Formula & Case & Method & Remark & Hydrostatic strain-induced shift in formation energy for charge state q = 0 at ΔV/V = -1.5% [meV] & Hydrostatic strain-induced shift in formation energy for charge state q = 0 at ΔV/V = +1.5% [meV] & Change in defect formation energy at -2% biaxial strain in the (001) plane for charge state 0 [meV] & Change in defect formation energy at +2% biaxial strain in the (001) plane for charge state 0 [meV] & ΔEf (q = 0) at -1% strain under uniaxial stress along [100] [meV] & ΔEf (q = 0) at +1% strain under uniaxial stress along [100] [meV] \\
\hline
monoclinic HfO₂ & (S(O) + Si(Hf)) complex, most stable geometry for each charge state & HSE06 hybrid DFT & not checked against measurements & 164 & -166 & -115 & -63 & 29 & -33 \\